Computed values

[DFT-r2SCAN] HfTi2CrC4 (0 1 0) surface (C2/m), 4.6-Å-thick slab: surface energy = 3.46 J m-2
[mBEEF] CdGeTeO6 (P312): direction-averaged hole mass mh (harmonic mean) = 1.245 m0
[HISS] Rb3AuSn4 (Pmmn), (100) surface, 14.1 Å film: E_vac − E_VBM = 3.42 eV
[HSEsol] SrCoSi (1 0 0) surface (P4/nmm), 5.8-Å-thick slab: near-Fermi-level density of states (DOS, window half-width ≈ 0.2 eV) = 0.540 states/eV per atom
[AM05] Fe3Al2Si3 (P-1), Hf substituting for Fe (12-fold site), 1 in 12 (remark: doubtful: it includes the strain energy of another functional's geometry): substitution energy E_sub = 3.76 eV
[DFT-HSE06] SrCl4 (P-1), Te_Cl center (site 3 of 4), site fraction 1/24: calculated energy gap between occupied and unoccupied states = 1.575 eV, M_tot per cell = 1 μB, largest single-site spin moment (m_max) = 0.620 μB
[GAM] Ca2InBi5 (I4/mmm), neutral In interstitial, 32-atom cell: near-Fermi-level density of states (DOS, window half-width ≈ 0.4 eV) = 0.491 states/eV per atom
[MACE-MPA-0 (machine-learned potential)] MnCr3Ga2 (Amm2): bulk modulus K = 128 GPa
[DFT-PBEsol] Ta2Fe3Ga (P63/mmc): near-Fermi-level density of states (DOS, window half-width ≈ 0.4 eV) = 0.886 states/eV per atom, degree of spin polarisation around EF = 6.03 %, largest single-site spin moment (m_max) = 1.558 μB
[PET-OMat-S (machine-learned potential)] K2OsBr6 (Fm-3m), neutral Br vacancy, 36-atom cell, from the pure elements: formation energy E_f = 1.73 eV
[DFT-r2SCAN] SrMg4Ga2 (1 0 0) surface (Cmmm), 11.3-Å-thick slab: mean distance to the closest neighbouring atom = 2.801 Å, slab thickness d between the centres of the outermost atoms = 9.324 Å, shortest interatomic distance = 2.487 Å
[DFT-r2SCAN] Nb4WSi3 (1 0 0) surface (I4/mcm), 9.9-Å-thick slab: near-Fermi-level density of states (DOS, window half-width ≈ 0.2 eV) = 0.690 states/eV per atom
[rev-vdW-DF2] pyrite-type palladium pernitride, Y_Pd center, 12.5% Y doping: calculated energy gap between occupied and unoccupied states = 0.000 eV
[DFT-PBEsol] Hf4RuZn3 (1 1 0) surface (P4/mmm), 11.5-Å-thick slab: surface energy = 1.98 J m-2
[DFT-r2SCAN] In3AsSb2 (0 1 0) surface (Cmc21), 9.3-Å-thick slab: mean distance to the closest neighbouring atom = 2.826 Å, slab thickness d between the centres of the outermost atoms = 8.492 Å, shortest interatomic distance = 2.607 Å
[DFT-HSE06] TaIr (1 0 0) surface (Pmma), 6.9-Å-thick slab: calculated bandgap energy = 0.00 eV